## NF3 (R3m)
BSE on r²SCAN results
fluorine K-edge XANES linear dichroic signal: 2.94 Mb
E_CBM − E_peak for the first F K-edge XANES peak (BSE): 8.6 eV

## rhombohedral NOF3 (No. 160)
BSE on r²SCAN results
fluorine K-edge XANES linear dichroic signal: 3.19 Mb
E_CBM − E_peak for the first F K-edge XANES peak (BSE): 7.4 eV

## monoclinic NO2F (No. 9)
BSE on r²SCAN results
fluorine K-edge XANES linear dichroic signal: 8.85 Mb
E_CBM − E_peak for the first F K-edge XANES peak (BSE): 6.2 eV

## rhombohedral ClO3F (No. 160)
BSE on r²SCAN results
fluorine K-edge XANES linear dichroic signal: 11.22 Mb
E_CBM − E_peak for the first F K-edge XANES peak (BSE): 6.9 eV

## CsGaSO3Cl3F (P1)
BSE on r²SCAN results
fluorine K-edge XANES linear dichroic signal: 9.11 Mb
E_CBM − E_peak for the first F K-edge XANES peak (BSE): 4.0 eV